the reaction AlH(Cp)* → Al(Cp)* + H* on Al-terminated NiAl(100) / RPBE//rev-vdW-DF2 (remark: this method puts whole depositions too far uphill; an adsorbate's ring lies on the surface, and has nearly left its metal) / ΔE$_{rxn}$ (species adsorbed separately): 0.00 eV